DFT results

The (11-20) surface of rhombohedral BiAlO3 in R3c (8.0 Å film) was studied in r2SCAN, where its electron affinity equals 3.4 eV. A neutral vacancy on the C sublattice (VC) (site 1 of 3) in LiB2C4 in Amm2, #38 (28-atom cell, from the pure elements) was studied in WC (remark: doubtful: it includes the strain energy of another functional's geometry), where its E_form equals 3.0 eV. ordered Hf0.5Ti0.5O2 in P21212, #18 was studied in HSE06, where its calculated minimum direct energy gap equals 4.319 eV. Within r²SCAN+D3(BJ), a 2D sheet of BiSbS3 in R3m, #160 (1 layer) is found to have a calculated minimum direct energy gap of 1.416 eV. Within PBEsol, TiSnSe4 in Imma, #74 is found to have a volume per atom of 24 Å³/atom. Within MACE-MPA-0 (machine-learned potential), HfTiZr2O8 in P-42m, #111 is found to have a formation energy from the elements of -3.5 eV per atom. The (110) surface of γ-TiAl in P4/mmm (6.0 Å film) was studied in PBE, where its surface energy γ equals 1.7 J/m^2. Within rev-vdW-DF2, a 2D sheet of GST124 in R3m, #160 (1 layer) is found to have an average nearest-neighbor distance of 2.974 Å, a vertical distance between the top and bottom atoms of 11.14 Å and a cell parameter a of 4.231 Å.